Computed values

We ran harmonic transition-state theory on RPBE//rev-vdW-DF2 on the reaction Mo(CH3C(CH2)(CH3)N)((CH3)3CN)Cl2* → Mo((CH3)3CN)Cl2* + CH3C(CH2)(CH3)N* on Mo(110) (remark: a bond is so stretched that an adsorbate may be little more than its pieces; the barrier may be far too high, as the path may not begin at the reactant's lowest pose; further bonds break past the saddle) and found that its log10 of the reverse rate coefficient in s⁻¹ per surface site at 300 °C, for unit coverages of the reacting species is 4.4.
We ran harmonic transition-state theory on optB88-vdW//rev-vdW-DF2 on the reaction SiBrI2* → SiBrI* + I* on Si/Ti-terminated C54-TiSi2(131) (axes a < b < c) (remark: the same calculation in rev-vdW-DF2 missed its lab check on barriers; a bond is so stretched that an adsorbate may be little more than its pieces) and found that its log10 of the reverse rate coefficient in s⁻¹ per surface site at 300 °C, for unit coverages of the reacting species is 2.5.
When BBB* -> B2* + B* on PtSi(011) with Si termination, in the b < a < c setting is calculated with harmonic transition-state theory on rev-vdW-DF2 (remark: this method missed its lab check on barriers; the surface itself rearranges; a lower minimum than the products' lies just after the saddle), the log10 of the reverse rate coefficient in s⁻¹ per surface site at 300 °C, for unit coverages of the reacting species is 11.6.
When conversion of the ring species cyclo[CH(CH2CH3)CH2CH2CH2CH2]* to cyclo[C(CH2CH3)CH2CH2CH2CH2]* with release of H* onto Rh(211) is calculated with harmonic transition-state theory on RPBE//rev-vdW-DF2, the log10 of the reverse rate coefficient in s⁻¹ per surface site at 300 °C, for unit coverages of the reacting species is 5.9 and the log10 of the reactive uptake coefficient per gas-surface collision at T = 300 °C is -13.9.
We ran harmonic transition-state theory on r2SCAN+rVV10//rev-vdW-DF2 on *SiI2OCH3 → *SiIOCH3 + *I on NbSi2(10-12) (Si-terminated) (remark: the same calculation in rev-vdW-DF2 missed its lab check on barriers; the surface itself rearranges) and found that its log10 of the reverse rate coefficient in s⁻¹ per surface site at 300 °C, for unit coverages of the reacting species is 7.7.
When *CH2N → *CH2 + *N on CoSi2(111) (Si-terminated) is calculated with harmonic transition-state theory on RPBE//rev-vdW-DF2 (remark: the surface itself rearranges), the log10 of the reverse rate coefficient in s⁻¹ per surface site at 300 °C, for unit coverages of the reacting species is 4.5.
We ran harmonic transition-state theory on optB88-vdW//rev-vdW-DF2 on *Ta(CH3)2Cl → *Ta(CH3)2 + *Cl on TaSi2(10-12) (Si-terminated) (remark: the same calculation in rev-vdW-DF2 missed its lab check on barriers) and found that its log10 of the reverse rate coefficient in s⁻¹ per surface site at 300 °C, for unit coverages of the reacting species is 9.6.
When the reaction SiH3N(C(CH3)(NCH3))(CH3)* → Me-amd* + SiH3* on Sc/Si-terminated ScSi(010) (axes c < a < b) (Me-amd: N,N'-dimethylacetamidinate) is calculated with harmonic transition-state theory on RPBE//rev-vdW-DF2 (remark: the program warned about an electronic state; it probably has a faster way to split), the log10 of the reverse rate coefficient in s⁻¹ per surface site at 300 °C, for unit coverages of the reacting species is -0.9.
We ran harmonic transition-state theory on rev-vdW-DF2 on the splitting of surface-bound CuH into adsorbed copper and hydrogen atoms on Al-terminated CuAl2(001) in the θ phase (remark: this method missed its lab check on barriers; the surface itself rearranges; a lower minimum than the products' lies just after the saddle) and found that its log10 of the reverse rate coefficient in s⁻¹ per surface site at 300 °C, for unit coverages of the reacting species is 12.1.
When the reaction NH2* + O* → NH* + OH* on the Al/Ni-terminated NiAl(110) surface is calculated with harmonic transition-state theory on optB88-vdW//rev-vdW-DF2 (remark: the same calculation in rev-vdW-DF2 missed its lab check on barriers), the log10 of the reverse rate coefficient in s⁻¹ per surface site at 300 °C, for unit coverages of the reacting species is 5.6.
We ran harmonic transition-state theory on rev-vdW-DF2 on adsorbed NH3 + adsorbed Br → adsorbed NH2 + adsorbed HBr on Al-terminated Al3Ti(110) (remark: this method missed its lab check on barriers; a lower path, on which other bonds change too, may exist) and found that its log10 of the reverse rate coefficient in s⁻¹ per surface site at 300 °C, for unit coverages of the reacting species is 8.8.
When the reaction CpH* → (Cp)* + H* on Si-terminated tetragonal MoSi2(112) is calculated with harmonic transition-state theory on optB88-vdW//rev-vdW-DF2 (remark: the same calculation in rev-vdW-DF2 missed its lab check on barriers; the surface itself rearranges), the log10 of the reverse rate coefficient in s⁻¹ per surface site at 300 °C, for unit coverages of the reacting species is 5.5.
When the bimolecular surface reaction of Al(CH3)3Cl and RuCl3 adsorbates to Al(CH3)2Cl and Ru(CH3)Cl3 adsorbates on the (0001) face of ruthenium is calculated with harmonic transition-state theory on r2SCAN+rVV10//rev-vdW-DF2 (remark: the same calculation in rev-vdW-DF2 missed its lab check on barriers; the barrier may be far too high, as the path may not begin at the reactant's lowest pose; the path may not begin at the reactant's pose; only an estimate, as no saddle converged), the log10 of the reverse rate coefficient in s⁻¹ per surface site at 300 °C, for unit coverages of the reacting species is -0.3.
When breakdown of CNH2 already adsorbed on Ni/Si-terminated NiSi(111) into NH2* and adsorbed C is calculated with harmonic transition-state theory on r2SCAN+rVV10//rev-vdW-DF2 (remark: the same calculation in rev-vdW-DF2 missed its lab check on barriers; the surface itself rearranges), the log10 of the reverse rate coefficient in s⁻¹ per surface site at 300 °C, for unit coverages of the reacting species is -1.2.
When SiH2(CH3)2* → SiH(CH3)2* + H* on Ir(111) is calculated with harmonic transition-state theory on rev-vdW-DF2 (remark: this method missed its lab check on barriers; it probably has a faster way to split; no saddle, as the path falls straight to the products; a reactant or product has no intact minimum), the log10 of the reverse rate coefficient in s⁻¹ per surface site at 300 °C, for unit coverages of the reacting species is 0.4.
We ran harmonic transition-state theory on optB88-vdW//rev-vdW-DF2 on the reaction IrCl(CO)3* + AlI3* → Ir(CO)3* + AlClI3* on the Al/Ir-terminated IrAl(110) surface (remark: the same calculation in rev-vdW-DF2 missed its lab check on barriers; a bond is so stretched that an adsorbate may be little more than its pieces; the barrier may be far too high, as the path may not begin at the reactant's lowest pose; only an estimate, as no saddle converged) and found that its log10 of the reverse rate coefficient in s⁻¹ per surface site at 300 °C, for unit coverages of the reacting species is -0.7.
When the reaction Ta(CH3)3Cl2* + Al(CH3)2Cl* → Ta(CH3)3Cl* + Al(CH3)2Cl2* on the Al-terminated Al3Ta(110) surface is calculated with harmonic transition-state theory on rev-vdW-DF2 (remark: this method missed its lab check on barriers; only an estimate, as no saddle converged; further bonds break past the saddle), the log10 of the reverse rate coefficient in s⁻¹ per surface site at 300 °C, for unit coverages of the reacting species is -7.6.
We ran harmonic transition-state theory on r2SCAN+rVV10//rev-vdW-DF2 on the reaction Al(CH3CH(CH2)CH3)* + H* → Al* + CH3CH(CH3)CH3* on Al-terminated RuAl(100) (remark: the same calculation in rev-vdW-DF2 missed its lab check on barriers) and found that its log10 of the reverse rate coefficient in s⁻¹ per surface site at 300 °C, for unit coverages of the reacting species is -1.9.
When Cl2* → 2 Cl* on the Si-terminated (111) surface of NiSi2 is calculated with harmonic transition-state theory on rev-vdW-DF2 (remark: this method missed its lab check on barriers; no saddle, as the path falls straight to the products; a reactant or product has no intact minimum), the log10 of the reverse rate coefficient in s⁻¹ per surface site at 300 °C, for unit coverages of the reacting species is -18.7.
We ran harmonic transition-state theory on r2SCAN+rVV10//rev-vdW-DF2 on the reaction CNH* → NH* + C* on Al/Sc-terminated Al3Sc(111) (remark: the same calculation in rev-vdW-DF2 missed its lab check on barriers; an adsorbed atom has sunk below the surface) and found that its log10 of the reverse rate coefficient in s⁻¹ per surface site at 300 °C, for unit coverages of the reacting species is -5.5.
We ran harmonic transition-state theory on optB88-vdW//rev-vdW-DF2 on the formation of MoI2* and N* from MoNI2* on the Mo/N-terminated β-Mo2N(001) slab (remark: the same calculation in rev-vdW-DF2 missed its lab check on barriers; the program warned about an electronic state; only an estimate, as no saddle converged) and found that its log10 of the reverse rate coefficient in s⁻¹ per surface site at 300 °C, for unit coverages of the reacting species is 2.6.
When the decomposition of adsorbed Al(Me-amd)(C2H5)2 to surface-bound Al(Me-amd)(C2H5) and C2H5 fragments over Al/Co-terminated CoAl(110) (Me-amd: N,N'-dimethylacetamidinate) is calculated with harmonic transition-state theory on RPBE//rev-vdW-DF2, the log10 of the reverse rate coefficient in s⁻¹ per surface site at 300 °C, for unit coverages of the reacting species is 0.1 and the log10 of the reactive uptake coefficient per gas-surface collision at T = 300 °C is -17.7.
We ran harmonic transition-state theory on rev-vdW-DF2 on Rh(CH3CH(CH2)CH3)F5* → RhF5* + CH3CH(CH2)CH3* on the Al/Rh-terminated RhAl(110) surface (remark: this method missed its lab check on barriers; only an estimate, as no saddle converged; a reactant or product has no intact minimum) and found that its log10 of the reverse rate coefficient in s⁻¹ per surface site at 300 °C, for unit coverages of the reacting species is -5.3.
When the reaction CH3CH* → CH2CH* + H* on Si-terminated tetragonal WSi2(112) is calculated with harmonic transition-state theory on optB88-vdW//rev-vdW-DF2 (remark: the same calculation in rev-vdW-DF2 missed its lab check on barriers), the log10 of the reverse rate coefficient in s⁻¹ per surface site at 300 °C, for unit coverages of the reacting species is 3.2.
When the reaction SiI3N(C(CH3)(NCH(CH3)2))(CH(CH3)2)* → SiI2N(C(CH3)(NCH(CH3)2))(CH(CH3)2)* + I* on Co/Si-terminated CoSi(100) is calculated with harmonic transition-state theory on RPBE//rev-vdW-DF2 (remark: only an estimate, as no saddle converged), the log10 of the reverse rate coefficient in s⁻¹ per surface site at 300 °C, for unit coverages of the reacting species is 8.1 and the log10 of the reactive uptake coefficient per gas-surface collision at T = 300 °C is -6.2.